Relaxed structures from a DFT study of Ni on Ga's site at the As core of the Lomer edge dislocation in GaAs (F-43m)

They can include metastable forms and reference structures, such as a clean host or a free molecule. Learned potentials proposed many of the starting structures, and made any amorphous part.

The defect in the dipole's cell (As280Ga279Ni, charge -2, net moment 1 μB), relaxed in r2SCAN:
560
Lattice="19.9079 -20.1493 -2.0116 19.9108 20.1493 1.9971 0 0 16.0337" pbc="T T T"
Ga 19.942 -17.996 -0.013
As 22.045 -16.56 -0.009
As 18.078 -16.494 -0.008
Ga 24.437 -12.279 -0.009
Ga 20.447 -12.244 -0.007
Ga 16.546 -12.149 -0.008
Ga 12.633 -11.988 -0.008
As 26.515 -10.881 -0.01
As 18.532 -10.754 -0.006
As 22.459 -10.806 -0.008
As 10.617 -10.678 -0.005
As 14.639 -10.681 -0.006
Ga 8.629 -6.677 -0.003
Ga 12.597 -6.677 -0.005
Ga 16.499 -6.565 -0.006
Ga 20.375 -6.474 -0.008
Ga 24.396 -6.458 -0.01
Ga 28.503 -6.355 -0.011
Ga 32.575 -6.356 -0.011
As 10.613 -5.364 -0.004
As 6.724 -5.225 -0.003
As 14.503 -5.225 -0.005
As 18.357 -5.038 -0.007
As 22.325 -5.026 -0.008
As 26.372 -4.968 -0.01
As 34.678 -4.955 -0.012
As 30.539 -4.827 -0.011
Ga 9.395 -1.238 -0.005
Ga 11.83 -1.239 -0.004
Ga 5.545 -0.821 -0.002
Ga 15.677 -0.821 -0.006
Ga 1.524 -0.734 -0.001
Ga 19.694 -0.741 -0.007
Ga 23.735 -0.696 -0.009
Ga 37.267 -0.659 -0.013
Ga 27.848 -0.606 -0.01
Ni 33.361 -0.588 -0.01
As 32.818 -1.912 1.87
Ga 35.945 2.185 1.931
Ga 32.27 2.623 1.924
As 19.539 -19.401 1.991
Ga 18.296 -15.093 1.994
Ga 22.258 -15.139 1.995
As 20.333 -13.665 1.998
As 24.348 -13.734 1.995
As 16.473 -13.523 1.997
Ga 18.533 -9.361 1.997
Ga 22.463 -9.36 1.996
Ga 26.511 -9.386 1.993
Ga 30.53 -9.394 1.993
Ga 10.615 -9.336 1.999
Ga 14.627 -9.337 1.998
As 8.605 -8.019 2.001
As 12.624 -8.018 1.999
As 16.578 -7.934 1.998
As 20.473 -7.899 1.997
As 24.472 -7.923 1.994
As 28.517 -7.87 1.99
Ga 10.613 -4.031 2
Ga 6.838 -3.862 2.001
Ga 14.386 -3.863 1.999
Ga 18.163 -3.624 1.997
Ga 22.14 -3.592 1.995
Ga 26.252 -3.503 1.992
Ga 34.746 -3.468 1.989
Ga 30.654 -3.32 2.006
As 8.788 -2.514 2
As 12.437 -2.514 2.001
As 5.113 -2.215 2.002
As 16.11 -2.214 1.998
As 20.051 -2.148 1.996
As 24.066 -2.118 1.994
As 36.962 -2.112 1.981
As 28.25 -2.025 1.988
Ga 8.18 1.911 2.002
Ga 13.048 1.912 1.999
Ga 4.05 2.101 2.003
Ga 17.18 2.1 1.997
Ga 21.196 2.147 1.996
Ga 25.139 2.203 1.991
Ga 28.813 2.661 1.967
As 10.616 3.107 2
As 6.241 3.469 2.002
As 14.992 3.467 1.999
As 19.098 3.585 1.997
As 23.073 3.637 1.996
As 26.787 3.922 1.991
As 34.285 3.909 1.989
As 30.552 4.253 1.984
Ga 8.605 7.723 2.001
Ga 12.633 7.723 2
Ga 16.706 7.869 1.998
Ga 20.699 7.902 1.997
Ga 24.597 8.004 1.994
Ga 28.514 8.162 1.992
As 10.618 9.245 2
As 14.629 9.268 1.999
As 18.685 9.339 1.998
As 22.61 9.395 1.995
As 26.505 9.467 1.994
Ga 24.637 13.587 1.995
Ga 16.737 13.701 1.999
Ga 20.758 13.68 1.997
As 18.81 15.127 1.997
As 22.779 15.112 1.996
Ga 19.936 -18.006 3.996
As 22.037 -16.564 3.999
As 18.064 -16.511 3.997
Ga 24.435 -12.281 3.999
Ga 20.444 -12.246 4.002
Ga 16.544 -12.148 4
Ga 12.632 -11.988 4
As 26.513 -10.882 3.997
As 18.531 -10.755 4.002
As 22.457 -10.807 4
As 10.617 -10.678 4.003
As 14.637 -10.681 4.002
Ga 8.629 -6.677 4.005
Ga 12.597 -6.677 4.003
Ga 16.498 -6.565 4.002
Ga 20.373 -6.474 4.001
Ga 24.392 -6.461 3.998
Ga 28.485 -6.375 3.999
Ga 32.575 -6.374 4.001
As 10.613 -5.364 4.004
As 6.724 -5.225 4.005
As 14.503 -5.225 4.004
As 18.356 -5.037 4.001
As 22.323 -5.026 4
As 26.367 -4.971 3.995
As 34.677 -4.968 3.985
As 30.525 -4.86 3.991
Ga 9.394 -1.238 4.004
Ga 11.83 -1.238 4.005
Ga 5.542 -0.821 4.006
Ga 15.678 -0.821 4.002
Ga 1.521 -0.739 4.004
Ga 19.696 -0.741 4
Ga 23.739 -0.697 3.997
Ga 33.204 -0.68 3.952
Ga 37.288 -0.695 3.981
Ga 27.842 -0.626 3.983
As 7.745 0.528 4.005
As 13.48 0.529 4.003
As 3.669 0.696 4.006
As 17.555 0.695 4.001
As 21.589 0.745 4
As 25.631 0.817 3.998
As 35.404 0.823 3.967
As 29.299 1.343 3.99
As 31.786 1.334 3.982
Ga 10.617 4.635 4.004
Ga 6.403 4.912 4.006
Ga 14.83 4.911 4.003
Ga 18.884 5.009 4.001
Ga 22.853 5.052 3.999
Ga 26.687 5.296 3.992
Ga 34.372 5.286 3.981
Ga 30.536 5.556 3.982
As 8.583 6.214 4.005
As 12.652 6.214 4.003
As 16.794 6.412 4.002
As 20.814 6.477 4.001
As 24.671 6.626 3.998
As 28.526 6.826 3.994
As 32.539 6.829 3.994
Ga 14.635 10.763 4.003
Ga 18.677 10.789 4.002
Ga 22.606 10.791 3.999
Ga 26.513 10.813 3.998
As 16.67 12.227 4
As 24.562 12.215 3.999
As 12.629 12.278 4.002
As 20.665 12.251 4
Ga 22.967 16.528 4
Ga 18.98 16.568 3.998
As 21.08 18.003 3.998
As 19.539 -19.403 6.005
Ga 18.287 -15.103 6.005
Ga 22.253 -15.142 6.004
As 20.325 -13.672 6.004
As 24.344 -13.737 6.002
As 16.474 -13.521 6.006
Ga 18.531 -9.362 6.006
Ga 22.462 -9.361 6.003
Ga 26.506 -9.394 6.003
Ga 10.615 -9.337 6.008
Ga 14.626 -9.337 6.007
As 8.605 -8.02 6.009
As 12.623 -8.019 6.008
As 16.577 -7.934 6.007
As 20.472 -7.899 6.005
As 24.47 -7.925 6.002
As 28.511 -7.881 6.001
Ga 10.612 -4.031 6.008
Ga 6.838 -3.862 6.009
Ga 14.386 -3.863 6.008
Ga 18.163 -3.624 6.005
Ga 22.139 -3.594 6.003
Ga 26.239 -3.517 6
Ga 34.803 -3.525 5.997
Ga 30.546 -3.379 6.001
As 8.788 -2.513 6.008
As 12.437 -2.514 6.009
As 5.113 -2.215 6.01
As 16.11 -2.214 6.006
As 20.052 -2.148 6.005
As 24.066 -2.117 6.003
As 36.971 -2.116 5.994
As 28.237 -2.024 5.999
As 32.808 -2.027 6.003
Ga 8.177 1.91 6.01
Ga 13.048 1.911 6.007
Ga 4.044 2.099 6.011
Ga 17.181 2.099 6.005
Ga 21.196 2.146 6.004
Ga 25.137 2.201 6.001
Ga 35.913 2.187 5.977
Ga 28.801 2.673 5.993
Ga 32.262 2.667 5.984
As 10.615 3.106 6.008
As 6.236 3.468 6.009
As 14.992 3.467 6.007
As 19.099 3.584 6.005
As 23.073 3.636 6.004
As 26.777 3.929 6.001
As 34.282 3.928 5.997
As 30.533 4.273 5.998
Ga 8.603 7.721 6.009
Ga 12.633 7.72 6.008
Ga 16.708 7.867 6.006
Ga 20.7 7.901 6.005
Ga 24.598 8.004 6.002
Ga 28.514 8.161 5.998
As 10.617 9.242 6.007
As 14.629 9.265 6.006
As 18.686 9.338 6.005
As 22.61 9.395 6.003
As 26.506 9.465 6.002
Ga 24.638 13.586 6.003
Ga 16.744 13.692 6.005
Ga 20.76 13.679 6.004
As 18.811 15.126 6.002
As 22.779 15.111 6.004
Ga 19.936 -18.006 8.014
As 22.037 -16.564 8.009
As 18.064 -16.511 8.012
Ga 24.433 -12.283 8.007
Ga 20.444 -12.247 8.007
Ga 16.544 -12.148 8.013
Ga 12.632 -11.988 8.015
As 26.511 -10.887 8.006
As 18.53 -10.755 8.01
As 22.456 -10.808 8.006
As 10.617 -10.678 8.013
As 14.637 -10.681 8.011
Ga 8.629 -6.677 8.014
Ga 12.597 -6.677 8.012
Ga 16.498 -6.565 8.011
Ga 20.372 -6.474 8.009
Ga 24.388 -6.464 8.007
Ga 28.475 -6.386 8.006
Ga 32.578 -6.386 8.005
As 10.613 -5.364 8.012
As 6.724 -5.225 8.013
As 14.502 -5.225 8.012
As 18.356 -5.037 8.009
As 22.322 -5.026 8.008
As 26.365 -4.974 8.007
As 34.685 -4.981 8.005
As 30.521 -4.87 8.006
Ga 9.394 -1.238 8.012
Ga 11.83 -1.238 8.013
Ga 5.542 -0.822 8.015
Ga 15.679 -0.821 8.01
Ga 1.522 -0.742 8.016
Ga 19.697 -0.742 8.009
Ga 23.739 -0.699 8.008
Ga 37.298 -0.704 8.003
Ga 27.837 -0.628 8.007
Ga 33.218 -0.638 8.004
As 7.744 0.528 8.014
As 13.48 0.529 8.011
As 3.667 0.695 8.016
As 17.555 0.695 8.009
As 21.59 0.745 8.009
As 25.631 0.817 8.008
As 35.415 0.821 8.002
As 29.289 1.345 8.006
As 31.776 1.345 8.004
Ga 10.616 4.634 8.012
Ga 6.4 4.911 8.014
Ga 14.83 4.91 8.011
Ga 18.885 5.008 8.01
Ga 22.853 5.052 8.009
Ga 26.685 5.299 8.007
Ga 34.373 5.293 8.004
Ga 30.531 5.566 8.005
As 8.581 6.212 8.012
As 12.651 6.212 8.012
As 16.795 6.411 8.01
As 20.814 6.477 8.009
As 24.669 6.628 8.007
As 28.521 6.832 8.006
As 32.538 6.832 8.005
Ga 10.618 10.746 8.014
Ga 14.638 10.755 8.012
Ga 18.68 10.785 8.01
Ga 22.607 10.79 8.008
Ga 26.514 10.811 8.007
As 16.672 12.221 8.008
As 24.563 12.214 8.007
As 12.629 12.267 8.012
As 20.666 12.251 8.009
Ga 22.968 16.526 8.008
Ga 18.989 16.558 8.007
As 21.08 18.002 8.007
As 19.539 -19.401 10.019
Ga 18.296 -15.093 10.015
Ga 22.257 -15.139 10.013
As 20.332 -13.665 10.01
As 24.347 -13.735 10.012
As 16.473 -13.523 10.016
Ga 18.532 -9.362 10.014
Ga 22.461 -9.362 10.011
Ga 26.506 -9.394 10.01
Ga 10.615 -9.336 10.018
Ga 14.627 -9.337 10.016
As 8.605 -8.019 10.018
As 12.623 -8.018 10.016
As 16.578 -7.934 10.015
As 20.472 -7.899 10.013
As 24.47 -7.925 10.012
As 28.511 -7.881 10.011
Ga 10.612 -4.031 10.017
Ga 6.838 -3.862 10.018
Ga 14.386 -3.863 10.016
Ga 18.163 -3.624 10.014
Ga 22.139 -3.594 10.013
Ga 26.239 -3.517 10.013
Ga 34.803 -3.525 10.012
Ga 30.547 -3.379 10.01
As 8.788 -2.513 10.016
As 12.437 -2.514 10.017
As 5.112 -2.215 10.02
As 16.11 -2.214 10.015
As 20.052 -2.148 10.014
As 24.066 -2.117 10.013
As 36.971 -2.116 10.013
As 28.237 -2.024 10.015
As 32.809 -2.027 10.006
Ga 8.176 1.91 10.018
Ga 13.048 1.911 10.015
Ga 4.044 2.099 10.021
Ga 17.181 2.099 10.014
Ga 21.196 2.146 10.014
Ga 25.137 2.201 10.016
Ga 35.913 2.187 10.028
Ga 28.801 2.673 10.019
Ga 32.262 2.667 10.024
As 10.615 3.106 10.017
As 6.236 3.468 10.018
As 14.992 3.466 10.015
As 19.099 3.584 10.014
As 23.073 3.637 10.014
As 26.777 3.929 10.012
As 34.282 3.928 10.011
As 30.532 4.273 10.013
Ga 8.601 7.718 10.017
Ga 12.633 7.718 10.016
Ga 16.709 7.865 10.015
Ga 20.7 7.901 10.014
Ga 24.598 8.004 10.013
Ga 28.514 8.161 10.014
As 10.617 9.239 10.017
As 14.63 9.262 10.016
As 18.686 9.337 10.015
As 22.61 9.395 10.013
As 26.506 9.465 10.012
Ga 24.638 13.586 10.011
Ga 16.753 13.681 10.016
Ga 20.762 13.677 10.014
As 18.813 15.124 10.014
As 22.78 15.112 10.013
Ga 19.942 -17.996 12.023
As 22.045 -16.56 12.017
As 18.078 -16.494 12.017
Ga 24.436 -12.28 12.016
Ga 20.446 -12.244 12.016
Ga 16.546 -12.149 12.021
Ga 12.633 -11.988 12.023
As 26.514 -10.882 12.017
As 18.532 -10.754 12.018
As 22.459 -10.806 12.016
As 10.617 -10.678 12.021
As 14.639 -10.681 12.019
Ga 8.629 -6.677 12.022
Ga 12.597 -6.677 12.02
Ga 16.499 -6.565 12.019
Ga 20.373 -6.474 12.017
Ga 24.391 -6.461 12.016
Ga 28.485 -6.375 12.013
Ga 32.574 -6.373 12.01
As 10.613 -5.364 12.021
As 6.723 -5.225 12.022
As 14.503 -5.225 12.02
As 18.356 -5.038 12.018
As 22.323 -5.027 12.017
As 26.367 -4.971 12.019
As 34.677 -4.966 12.025
As 30.525 -4.859 12.021
Ga 9.394 -1.238 12.021
Ga 11.83 -1.238 12.022
Ga 5.542 -0.821 12.024
Ga 15.678 -0.821 12.019
Ga 1.521 -0.739 12.028
Ga 19.696 -0.741 12.019
Ga 23.739 -0.697 12.02
Ga 37.288 -0.695 12.026
Ga 27.842 -0.625 12.03
As 7.745 0.528 12.023
As 13.48 0.529 12.02
As 3.669 0.696 12.025
As 17.555 0.695 12.018
As 21.589 0.745 12.018
As 25.631 0.817 12.019
As 35.404 0.824 12.037
As 29.299 1.343 12.022
As 31.787 1.334 12.026
Ga 10.617 4.634 12.021
Ga 6.402 4.912 12.023
Ga 14.831 4.91 12.02
Ga 18.885 5.009 12.019
Ga 22.853 5.052 12.019
Ga 26.687 5.296 12.021
Ga 34.372 5.286 12.027
Ga 30.535 5.557 12.028
As 8.582 6.213 12.022
As 12.652 6.212 12.021
As 16.795 6.411 12.02
As 20.815 6.477 12.018
As 24.671 6.626 12.017
As 28.526 6.826 12.018
As 32.539 6.829 12.015
Ga 10.618 10.746 12.021
Ga 14.638 10.755 12.02
Ga 18.68 10.786 12.02
Ga 22.607 10.79 12.017
Ga 26.513 10.813 12.016
As 16.672 12.222 12.023
As 24.562 12.216 12.016
As 12.629 12.267 12.022
As 20.666 12.251 12.019
Ga 22.968 16.526 12.018
Ga 18.989 16.558 12.021
As 21.08 18.002 12.019
Ga 33.205 -0.68 12.058
As 19.545 -19.398 14.022
Ga 18.303 -15.089 14.022
Ga 22.261 -15.137 14.021
As 20.337 -13.661 14.021
As 24.35 -13.733 14.02
As 16.474 -13.524 14.023
Ga 18.533 -9.362 14.023
Ga 22.464 -9.36 14.021
Ga 26.512 -9.386 14.02
Ga 30.53 -9.394 14.018
Ga 10.615 -9.336 14.025
Ga 14.628 -9.337 14.023
As 8.605 -8.019 14.026
As 12.624 -8.019 14.024
As 16.579 -7.934 14.023
As 20.473 -7.899 14.022
As 24.472 -7.923 14.021
As 28.517 -7.87 14.022
Ga 10.613 -4.031 14.025
Ga 6.838 -3.862 14.026
Ga 14.386 -3.863 14.024
Ga 18.163 -3.624 14.022
Ga 22.14 -3.593 14.021
Ga 26.251 -3.503 14.022
Ga 34.744 -3.466 14.021
Ga 30.653 -3.319 14.006
As 8.788 -2.514 14.025
As 12.438 -2.514 14.026
As 5.113 -2.215 14.028
As 16.11 -2.214 14.023
As 20.051 -2.148 14.022
As 24.066 -2.118 14.022
As 36.962 -2.112 14.026
As 28.25 -2.024 14.026
Ga 8.18 1.91 14.027
Ga 13.048 1.911 14.024
Ga 4.05 2.101 14.029
Ga 17.18 2.1 14.022
Ga 21.196 2.147 14.022
Ga 25.139 2.203 14.026
Ga 28.813 2.661 14.045
As 10.616 3.107 14.026
As 6.241 3.469 14.027
As 14.992 3.467 14.024
As 19.098 3.585 14.023
As 23.073 3.637 14.022
As 26.787 3.922 14.022
As 34.285 3.91 14.02
As 30.551 4.254 14.027
Ga 8.603 7.721 14.026
Ga 12.633 7.721 14.025
Ga 16.707 7.867 14.024
Ga 20.7 7.901 14.022
Ga 24.597 8.004 14.021
Ga 28.514 8.162 14.021
As 10.618 9.243 14.027
As 14.63 9.265 14.026
As 18.686 9.338 14.025
As 22.61 9.395 14.021
As 26.505 9.467 14.02
Ga 24.637 13.586 14.02
Ga 16.744 13.693 14.027
Ga 20.76 13.679 14.023
As 18.811 15.126 14.026
As 22.779 15.112 14.022
As 32.817 -1.908 14.141
Ga 35.945 2.186 14.073
Ga 32.27 2.624 14.084
As 7.747 0.529 16.031
As 13.479 0.529 16.028
As 3.673 0.697 16.033
As 17.553 0.695 16.026
As 21.586 0.745 16.026
As 25.625 0.813 16.025
As 35.351 0.803 16.018
As 31.872 1.186 16.02
As 29.345 1.318 16.023
Ga 10.618 4.635 16.03
Ga 6.405 4.913 16.031
Ga 14.83 4.911 16.028
Ga 18.884 5.009 16.027
Ga 22.853 5.052 16.026
Ga 26.686 5.296 16.024
Ga 34.374 5.281 16.021
Ga 30.532 5.56 16.022
As 8.584 6.215 16.031
As 12.652 6.214 16.03
As 16.794 6.412 16.028
As 20.814 6.477 16.027
As 24.67 6.626 16.024
As 28.523 6.829 16.023
As 32.541 6.827 16.021
Ga 14.635 10.763 16.029
Ga 18.677 10.789 16.028
Ga 22.606 10.791 16.025
Ga 26.513 10.813 16.024
As 16.67 12.227 16.031
As 24.562 12.215 16.024
As 12.629 12.279 16.032
As 20.665 12.251 16.027
Ga 22.967 16.528 16.026
Ga 18.979 16.568 16.03
As 21.079 18.003 16.028
